Calculated properties

Within HSE06//r2SCAN+rVV10, initially clean Si(100)-p(2×2) with buckled dimers after adsorption of 10.2 N atoms per nm² (1.18 nm² supercell) (remark: a rebuilt layer, which a real surface needn't reach; r2SCAN+rVV10 missed its lab check on level shifts) is found to have a highest occupied state of the slab's upper half relative to the vacuum level of -5.01 eV and a lowest unoccupied state in the upper half of the slab, referenced to the vacuum level of -4.02 eV.
Within HSE06//r2SCAN+rVV10, GaN (10-10) slab with every top Ga bonded to one OH and every top N to one H, after swapping 4.1 OH/nm² for Cl (0.99 nm² supercell) is found to have a highest occupied state of the slab's upper half relative to the vacuum level of -8.03 eV and a lowest unoccupied state in the upper half of the slab, referenced to the vacuum level of -4.19 eV.
Within HSE06//r2SCAN+rVV10, AlN(0001), with three F for every four top Al atoms, after replacing 6.0 N per nm² by 3 F each (1.00 nm² cell) (remark: a rebuilt layer, which a real surface needn't reach; the polar slab has an unscreened field) is found to have a highest occupied state of the slab's upper half relative to the vacuum level of -8.22 eV and a lowest unoccupied state in the upper half of the slab, referenced to the vacuum level of -3.12 eV.
Within r2SCAN+rVV10, 4H polytype SiC(11-20), adsorbed H coverage 29.8 nm⁻² on the initially clean surface (1.07 nm² supercell) (remark: a rebuilt layer, which a real surface needn't reach; this method missed its lab check on level shifts) is found to have a highest occupied state of the slab's upper half relative to the vacuum level of -5.84 eV and a lowest unoccupied state in the upper half of the slab, referenced to the vacuum level of -2.32 eV.
Within HSE06//r2SCAN+rVV10, β-phase Si$_{3}$N$_{4}$(0001) with 6.0 OH and 6.0 NH per nm² and 4.0 HF per nm² adsorbed on it (1.50 nm² supercell) (remark: a rebuilt layer, which a real surface needn't reach; the starting surface has a lower form) is found to have a highest occupied state of the slab's upper half relative to the vacuum level of -6.67 eV and a lowest unoccupied state in the upper half of the slab, referenced to the vacuum level of -1.00 eV.
Br-substituted anatase TiO$_{2}$(001), with 3.1 O/nm² of the initially bare surface replaced by 2 Br per O (1.28 nm² supercell) was studied in HSE06//r2SCAN+rVV10 (remark: a rebuilt layer, which a real surface needn't reach; the starting surface has a lower form), where its highest occupied state of the slab's upper half relative to the vacuum level equals -8.07 eV and its lowest unoccupied state in the upper half of the slab, referenced to the vacuum level equals -5.25 eV.
Within HSE06//r2SCAN+rVV10, the TiO$_{2}$-terminated (001) surface of tetragonal SrTiO$_{3}$, bare before adsorbing 2.5 HCl per nm² (1.21 nm² supercell) is found to have a highest occupied state of the slab's upper half relative to the vacuum level of -8.33 eV and a lowest unoccupied state in the upper half of the slab, referenced to the vacuum level of -4.74 eV.
Within HSE06//r2SCAN+rVV10, α-quartz SiO2(10-10) with 7.6 vicinal silanols per nm², after replacing 7.6 OH per nm² by Cl (1.31 nm² supercell) is found to have a highest occupied state of the slab's upper half relative to the vacuum level of -8.93 eV and a lowest unoccupied state in the upper half of the slab, referenced to the vacuum level of -1.27 eV.
a rearranged form of amorphous Al2O3 with OH, after adsorbing 3.6 HF per nm² (1.11 nm² cell) was studied in r2SCAN+rVV10 (remark: a rebuilt layer, which a real surface needn't reach; one patch of a glass that a learned potential made), where its highest occupied state of the slab's upper half relative to the vacuum level equals -7.18 eV and its lowest unoccupied state in the upper half of the slab, referenced to the vacuum level equals -2.37 eV.